First-principles data

- Al4MnPd2 (C2/m): GGA-PBEsol V/N 15 Å3/atom
- FeRu3Zn12 (Amm2): HSE12s (remark: doubtful: it includes the strain energy of another functional's geometry) energy relative to the composition-weighted average of RuZn3 and FeZn3 in their I4/mmm forms -51.59 meV atom⁻¹
- MgTi5N6 (C2/m), (010) surface, 13.4 Å film: HSE12s (remark: doubtful: it includes the strain energy of another functional's geometry) surface energy 3.5 J m⁻²
- (0 1 0) F4LiMn surface (P21/c), d_slab = 11.6 Å: r2SCAN+rVV10 VBM depth below vacuum 7.3 eV
- Al2SiGeO6 (P31m): HSE12 hole conductivity effective mass (directional harmonic mean) 0.708 m0
- chromium triiodide (R-3), 2D form, 1 ML: HISS magnetization M 0.8 μB per atom
- BaO6Sr5 (C2/m): rigid-ion Morse (force field) Voigt–Reuss–Hill shear modulus 38.72 GPa, Young's modulus (Voigt–Reuss–Hill average) 98.45 GPa, Poisson's ratio (Voigt–Reuss–Hill average) 0.271, longitudinal wave speed cL in a polycrystal 4.839 km s⁻¹, transverse sound velocity vt of the polycrystalline aggregate 2.711 km s⁻¹, ΘD (elastic) 345.1 K
- (0 0 1) ordered Ga0.5Al0.5P surface (P21/m), d_slab = 12.9 Å: GGA-PBEsol surface energy 0.4 J m⁻²
- AgLa2Ni4Si3 (P-4m2), neutral antisite Ni on the La sublattice (NiLa), 30-atom supercell, referenced to the pure elements: GGA-PBEsol ΔEf 3.5 eV
- Sc3CoIn (P63/mmc), Fe substituting for Co, 1 in 6: r²SCAN unit-cell edge length a 6.881 Å, lattice parameter c 5.104 Å, avg. dopant–NN distance (8 neighbors) 2.485 Å, ΔV_atom/V_atom 0.014 %
- Ge4IrRh3 (Pm), neutral antisite Ge on the Ir sublattice (GeIr), supercell size: 32 atoms: r²SCAN average outward movement of the atoms coordinating the defect site 0.180 Å, largest displacement of a host atom 0.298 Å
- NbRh (Pmma): DFT-LDA mean density of states in a window of roughly ±0.4 eV centred on EF 0.914 states/eV per atom